First-principles data

HSE06 on r²SCAN+rVV10 geometries predicts that a slab model of the monoclinic ZrO₂ (100) surface (P21/c, free-standing, 4 cation layers) (no adsorbates) (remark: not checked against measurements) has a γ_surf (mean of both faces) of 1.6 J/m^2, an energy with respect to the bulk monoclinic (P21/c) phase of 699.0 meV per cation and an absolute difference in E_vac between the top and bottom surfaces of 0.02 eV.
r²SCAN on r²SCAN+rVV10 geometries predicts that a slab model of the monoclinic Hf₀.₅Zr₀.₅O₂ (1̄01) surface (P21/c, free-standing, 8 cation layers) (layered Hf/Zr ordering, 3 adsorbed H₂O per face, 35 Å² surface cell) (remark: the same calculation in r2SCAN+rVV10 missed its lab check) has a γ_surf (mean of both faces, relative to the crystal and free H2O at 0 K) of -0.3 J/m^2 and an adsorption energy per H₂O relative to the bare film (negative if favorable) of -1.344 eV.